According to r²SCAN, the monoclinic Cu1 Ga3 Hf2(001) surface [Cm] has a γ_surf of 1.66 J/m². At the r²SCAN level, the rhombohedral Ba2 O6 Sr1 Te1(0001) surface [R-3] shows a γ_surf of 1.08 J/m². According to r²SCAN, the rhombohedral Al3 Ni4 Si1(2-1-13) surface [R3] (no spin) has a γ_surf of 1.99 J/m². At the r²SCAN level, the cubic Al1 Cs1 O2(111) surface [Fd-3m] shows a γ_surf of 0.96 J/m². According to r²SCAN, the (201) surface of Sc2AgSi2 [P4/mbm] has a γ_surf of 1.28 J/m². According to r²SCAN, the rhombohedral Au1 Nb4(10-14) surface [R-3m] has a γ_surf of 2.03 J/m². According to r²SCAN, the monoclinic Ge1 Ir2 Nb2 Si1(10-1) surface [P2₁/c] has a γ_surf of 2.19 J/m². According to r2SCAN+rVV10, the triclinic Ba3 O11 Te4(11-1) surface [P-1] has a γ_surf of 0.51 J/m². At the r²SCAN level, the triclinic Ag16 Au1 Cu8 P7 Se32(100) surface [P1] shows a γ_surf of 0.26 J/m². At the r²SCAN level, the monoclinic Ba2 O9 V3(010) surface [P2₁] (remark: may be polar) shows a γ_surf of 0.74 J/m². According to r2SCAN+rVV10, the MAX-phase Zr₂InN(20-21) surface has a γ_surf of 1.82 J/m². At the r²SCAN level, the monoclinic Ge11 N16 Ti1(10-2) surface [Pm] (remark: may be polar) shows a γ_surf of 1.60 J/m².